First-principles data

Be7P3ON9 (Pmm2, #25)
functional: r2SCAN+rVV10
formation energy: -1.39 eV atom⁻¹